Calculated properties

| Compound | Space group | System | Functional | Remark | Result |
|---|---|---|---|---|---|
| gas-phase reaction AsH3 → AsH2 + H | - | - | a collision-limit estimate on PBE0-D3(BJ) | not checked against measurements | log10 of the upper limit to the high-pressure-limit rate constant (s⁻¹) at 200 °C -16.4; log10 of the upper limit to the high-pressure-limit rate constant (s⁻¹) at 300 °C -10.6; log10 of the upper limit to the high-pressure-limit rate constant (s⁻¹) at 400 °C -6.5 |
| reaction MoCp(CO)2(NO)* → Mo(CO)2(NO)* + (Cp)* on Mo(110) precovered with 1.1 (Cp) per nm² | - | A = 1.75 nm² | harmonic transition-state theory on r²SCAN+rVV10//rev-vdW-DF2 | the same calculation in rev-vdW-DF2 missed its lab check on clean surfaces' barriers; it may split as it lands; DFT didn't follow the whole path; may be too fast, as any rise to the separated fragments isn't counted | decadic logarithm of the forward rate coefficient in s⁻¹ at 200 °C -15.0; decadic logarithm of the forward rate coefficient in s⁻¹ at 300 °C -10.0; decadic logarithm of the forward rate coefficient in s⁻¹ at 400 °C -6.4 |
| the reaction Ru(dmpd)2* + O* → Ru(CH3C(CH)CHC(CH2)CH3)(dmpd)* + OH* on Ru(0001) | - | dmpd: 2,4-dimethylpentadienyl | r²SCAN+rVV10//rev-vdW-DF2 | the same calculation in rev-vdW-DF2 missed its lab check; a lower path, on which other bonds change too, may exist | ETS − EIS, with the reactants adsorbed separately as the initial state 1.22 eV |
| an adatom of Cl on free-standing monolayer antimonene (buckled honeycomb) | - | - | rev-vdW-DF2 | - | favoured charge state q for EF in the middle of the gap -1 e |
| clean TiSi₂(001) with the C54 structure | - | reaction Hf(OiPr)4 → Hf(OiPr)3* + OiPr* (with further changes of bonds; Hf(OiPr)4 = tetraisopropoxohafnium), supercell area of 1.57 nm² | r²SCAN+rVV10 | this method missed its lab check on barriers; a higher saddle may lie on the way; a lower path may exist; includes a rearrangement of the surface; other bonds change too; the slab has a lower form | activation barrier relative to the adsorbed state 0.82 eV |
| Ir(acac)3 adsorbed on Ir(111) | - | acac: acetylacetonate | rev-vdW-DF2 | this method missed its lab check | adsorption energy E_ads (negative = bound) -2.22 eV; formation energy referenced to solid Ir and gas-phase CH₄, H₂O and H₂ 15.06 eV |
| Si | - | substitutional Al paired with substitutional Au, charge -2, atom: Si with 3 Si at 2.32 to 2.36 Å and 1 Au at 2.36 Å, 2.4 Å from the defect | HSE06 ΔSCF on r²SCAN geometries | such values missed their lab check; one k-point can split like atoms by about 0.3 eV; the frozen core may make Si's shifts 10 to 20% too large | Si 2p core-level binding energy shift from the defect-free crystal -1.15 eV |
| gas-phase reaction Rh(thd)(C2H4)2 + H2 → RhH(C2H4)2 + Hthd | - | thd: 2,2,6,6-tetramethyl-3,5-heptanedionato | transition-state theory on ωB97M(2)//PBE0-D3(BJ) | not checked against measurements; the saddle lies below the separated products; oxidative addition wasn't searched | log10 of the pseudo-first-order rate coefficient (s⁻¹) at 200 °C under 100 Pa of the co-reactant -9.4; log10 of the pseudo-first-order rate coefficient (s⁻¹) at 300 °C under 100 Pa of the co-reactant -6.9; log10 of the pseudo-first-order rate coefficient (s⁻¹) at 400 °C under 100 Pa of the co-reactant -5.2 |
| LuNiGa | Pnma, #62 | r2SCAN-relaxed structure, b < a < c | r²SCAN+SOC + Boltzmann transport with a constant mean free path | the same calculation in r2SCAN missed its lab check; so anisotropic that a polycrystal's value can lie far from the mean | low-field Hall coefficient R0 for H ∥ a at T = 295 K -1.55 ×10⁻¹⁰ m³/C; ordinary Hall coefficient R0 at 295 K in a weak field parallel to b (negative for electron-like carriers) -3.43 ×10⁻¹⁰ m³/C; ordinary weak-field Hall coefficient at 295 K with the field along the c axis (negative for electron-like carriers) -0.875 ×10⁻¹⁰ m³/C; directionally averaged low-field Hall coefficient R0 at T = 295 K -1.95 ×10⁻¹⁰ m³/C |
| GaN | - | Sn substituting for Ga paired with a missing N atom, total magnetic moment 1 μB for q = +1 and 0 μB for q = 0 | HISS | such values missed their lab check | PL band width W(0 K) for hole capture by the 0 state 0.37 eV |
| HCOOH(a) → COOH(a) + H(a) on the Rh(111) surface with a preadsorbed chlorine density of 6.0 atoms/nm² | - | A = 1.01 nm² | harmonic transition-state theory on RPBE//rev-vdW-DF2 | any barrier to entering the layer is left out | common logarithm of the reaction probability per surface collision from the gas phase at 300 °C, layer blocking not included -11.4 |
| amorphous In-Ga-Zn oxide (In:Ga:Zn = 4:1:1) | - | In atom (neighbours O at 2.06, 2.07, 2.10, 2.18, 2.29 and 2.54 Å; nearest metal Zn at 3.07 Å), defect-free, quenched sample 1 | LAK ΔSCF on r²SCAN geometries | not checked against measurements; a learned potential made the glass | XPS chemical shift ΔEb of the In 3d level relative to its mean in the defect-free film -0.06 eV |
| interstitial H in amorphous In-Ga oxide (In:Ga = 2:1) | - | 32 sampled sites that can trap electrons, Fermi level at the conduction band minimum | DD-PBE0 | a learned potential made the glass | percentage of sites whose stable charge state is +1 100 % |
| gas-phase reaction Si5H12 + H2O → Si(SiH3)3(OH) + SiH4 | - | - | PBE0-D3(BJ) | - | modulus of the imaginary harmonic frequency of the transition structure 354 cm-1; dTS(O-H), breaking bond 1.048 Å; breaking Si-Si bond length in the transition state 2.890 Å; transition-state Si-H bond length (bond being formed) 2.104 Å; transition-state Si-O bond length (bond being formed) 1.883 Å |
| In + Te system (two neutral atoms in free space) | - | collision: head-on, energy: CM frame, electronic state: lowest found | scalar-relativistic r²SCAN | not checked against measurements | distance of closest approach r0 at E = 1 eV 2.019 Å; distance of closest approach r0 at E = 3 eV 1.931 Å; distance of closest approach r0 at E = 10 eV 1.753 Å; distance of closest approach r0 at E = 30 eV 1.521 Å; distance of closest approach r0 at E = 100 eV 1.241 Å; distance of closest approach r0 at E = 300 eV 0.995 Å |
| chlorine-passivated Si₀.₅Ge₀.₅(100)-(2×1) surface with a single Cl on every dimer atom | - | SiH2Cl2 adsorbed, supercell area of 1.22 nm² | r²SCAN+rVV10 | not checked against measurements; one random arrangement of the alloy | E_ads of the molecule (negative = bound) -0.25 eV |
| amorphous HfO₂ (6.7 OH per nm²) that has undergone O-H* + MoO₂Cl₂ → O-MoO₂Cl* + HCl | - | reaction MoO2Cl* + H2 → MoHO2* + HCl, 10 Pa gas pressure, 1.19 nm² cell | transition-state theory on optB88-vdW//r²SCAN+rVV10 | not checked against measurements; no saddle was found; one patch of a glass that a learned potential made | log10 of the net rate per site in s⁻¹ at 150 °C, for this reaction in the absence of competing ones -12.5; log10 of the net rate per site in s⁻¹ at 250 °C, for this reaction in the absence of competing ones -9.5; log10 of the net rate per site in s⁻¹ at 350 °C, for this reaction in the absence of competing ones -7.4; log10 of the net rate per site in s⁻¹ at 450 °C, for this reaction in the absence of competing ones -5.9 |
| (3-aminopropyl)triethoxysilane adsorbed on α-cristobalite SiO2(101) with 2.4 OSiMe3 and 2.4 OH per nm² | - | coverage 0.61 per nm², intact | ωB97M-V//r²SCAN+rVV10 | not checked against measurements; one of several forms of this termination | adsorption energy (negative if bound) -1.47 eV |
| (Al, F) co-doped rutile TiO₂ with 1 Al replacing Ti and 1 F replacing O in 8 formula units | - | (001) film, biaxial strain ε = +2%, minimum-energy configuration among those sampled, Cm space group | r²SCAN+rVV10 | not checked against measurements | fraction of O character at the top of the valence band 0.94; fraction of Ti character at the top of the valence band 0.05; fractional contribution of titanium to the conduction band edge 0.93; fractional contribution of oxygen to the conduction band edge 0.07 |
| B_Si in ZrSi₂(021) (Si termination, depth 5.6 Å) | - | axes c < a < b | r²SCAN+rVV10 on rescaled rev-vdW-DF2 geometries | the same calculation in rev-vdW-DF2 missed its lab check on pure metals | substitution energy E_sub with BH₃ gas minus 3/2 H₂ as the B reservoir and solid Si as the Si reservoir -0.48 eV |
| In-Ga-Zn oxide (amorphous, 5:1:3 metal atomic ratio) | - | H on metal at an O vacancy holding one H (charge +1) | LAK on r²SCAN geometries | such values missed their lab check, which had only other elements; a learned potential made the glass; some sites aren't minima in HSE06; some sites include a lasting rearrangement of the glass | ²H nuclear quadrupole coupling constant C_Q (mean absolute value, 12 sites) 0.055 MHz; min abs(C_Q) for ²H over 12 sites 0.040 MHz; ²H C_Q magnitude (max. of 12 sites) 0.068 MHz; variability (1 SD) in the magnitude of the ²H QCC (C_Q) across 12 sites 0.009 MHz |
| 4H-SiC | - | As substituting for Si paired with F substituting for C, lowest formation energy configuration for each q | HSE06 | it may have changed its form; not checked against measurements | thermodynamic transition level ε(+1/0) relative to the valence band maximum under -2% biaxial strain in the (001) plane 1.992 eV; thermodynamic transition level ε(+1/0) relative to the valence band maximum under +2% biaxial strain in the (001) plane 2.216 eV |
| gas-phase reaction MoOI4 → MoI4 + O | - | - | a collision-limit estimate on ωB97M-V//PBE0-D3(BJ) with Lindemann falloff | not checked against measurements; spin-contaminated | log10 of an upper bound on the rate constant in s⁻¹ at 300 °C, in 100 Pa of N₂ -23.7 |
| zinc- and silicon-codoped wurtzite GaN, with 8.33% and 8.33% of cation sites occupied, respectively | - | σ = 0, single SQS configuration, Ga₄₀Zn₄Si₄N₄₈ | r²SCAN+rVV10 | this method missed its lab check | ε∞ (E ⊥ c) 5.35; high-frequency relative permittivity ε∞ along c 5.54 |
| HfO₂ in the tetragonal P42/nmc structure with Al replacing 18.8% of the cations, charge-balanced by vacancies on 4.69% of the O sites | - | σ = 0, single SQS configuration, Hf₂₆Al₆O₆₁ | r²SCAN+rVV10 | this method missed its lab check; the polar phase is strongly distorted; the tetragonal cell is distorted, and is tetragonal only on average | energy referenced to the polar Pca21 structure -76.6 meV per formula unit |
| (0001)-oriented β-Si₃N₄ covered by NH₂ and NH species at respective areal densities of 6.0 and 6.0 per nm² | - | etch step (*N)ZrF3 + HF(g) → *NH + ZrF4(g) (HF breaking the last Zr-N back bond; once the site has reacted with 2 HF; Zr in place of the reacting Si atom; the site also has a dative bond to *NH2), in-plane cell area of 1.50 nm² | RPBE//r²SCAN+rVV10 | r2SCAN+rVV10 missed its lab check on barriers; a lower adsorbed state, with the proton already passed, may exist | Ea (from the adsorbed state) 0.91 eV |
| F⁻ formation from gaseous C₂F₅I by electron-induced ion-pair dissociation, leaving CF₂ICF₂⁺ | - | parent molecule: pentafluoroiodoethane | ωB97M-V//ωB97X-D3(BJ) | not checked against measurements | thermodynamic energy threshold E_thr at 0 K 10.39 eV |
| amorphous Ta2O5 with 4.7 OH per nm² | - | reaction O-H* + MoCl5 → O-MoCl4* + HCl at a full inhibitor layer of bis(dimethylamino)dimethylsilane (bound by SiMe2(NMe2)2 + H* → SiC4H12N* + C2H7N; 3.1 per nm²), less one molecule per cell,, 1.27 nm² cell, gas at 10 Pa | transition-state theory on r²SCAN+rVV10 | not checked against measurements; an unconfirmed saddle; one patch of a glass that a learned potential made; other bonds change too; the adsorbed precursor is ionized, so this holds only at about one per cell; the slab has a lower form; with estimated vibrations | Arrhenius activation energy for reaction from the adsorbed state (400 °C) 0.20 eV; log10 of the pre-exponential factor for the reaction from the adsorbed state in s⁻¹ at 400 °C 11.4; log10 of the rate constant from the adsorbed state in s⁻¹ at 400 °C 9.9 |
| amorphous In-Ga oxide (In:Ga = 1:2) | - | H atom (of a hydroxyl; nearest O at 0.973 and 1.97 Å; its O has Ga at 1.92 Å (which has 5 O), Ga at 2.04 Å (5 O)) at interstitial H (charge +1; as a hydroxyl; nearest metals Ga at 2.4 Å, Ga at 2.4 Å, Ga at 2.7 Å, Ga at 2.8 Å and Ga at 3.0 Å) | LAK on r²SCAN geometries | such values missed their lab check, which had only other elements; a learned potential made the glass; includes a lasting rearrangement of the glass | ²H quadrupole coupling constant C_Q 0.267 MHz; quadrupolar asymmetry parameter ηQ 0.06 |
| Ti + Sn system (two neutral atoms in free space) | - | spin-polarized (unrestricted), lowest state found | scalar-relativistic MP2 | unlike r2SCAN's | 2M_S at R = 0.5 Å 4; 2M_S at R = 1.4 Å 0.00; 2M_S at R = 1.5 Å 0.00; 2M_S at R = 2 Å 0.00; 2M_S at R = 2.4 Å 0.00 |
| clean (111) surface of platinum | - | MoO2Cl2 adsorbed on a full inhibitor layer of ethanol (bound by EtOH → C2H5O* + ½ H2; 4.2 per nm²), less one molecule per cell,, 10 Pa gas pressure, 1.67 nm² cell | transition-state theory on rev-vdW-DF2//r²SCAN+rVV10 | not checked against measurements; with estimated vibrations | log10 of the fractional coverage of physisorbed or chemisorbed intact molecules in equilibrium with the gas at 400 °C, not counting reactions -8.1 |
| non-crystalline Al₂O₃ with 7.2 surface OH groups per square nanometer | - | reaction [C5H7O2]* + Ru(tmm)(CO)3 → [C5H7O2]Ru(tmm)(CO)2* + CO (Ru(tmm)(CO)3 = tricarbonyl(trimethylenemethane)ruthenium) at a full inhibitor layer of acetylacetone (enol) (bound by Hacac + OH* → C5H7O2* + H2O; 3.6 per nm²), less one molecule per cell,, 10 Pa gas pressure, 1.11 nm² cell | transition-state theory on rev-vdW-DF2//r²SCAN+rVV10 | not checked against measurements; an unconfirmed saddle; one patch of a glass that a learned potential made; the slab has a lower form; with estimated vibrations | Arrhenius activation energy for reaction from the adsorbed state (250 °C) 1.79 eV; log10 of the rate constant from the adsorbed state in s⁻¹ at 250 °C -5.3; log10(k_−1/s⁻¹) for the reverse step at 250 °C 5.5; log10 of the probability of reaction per gas-surface collision at 250 °C -20.5 |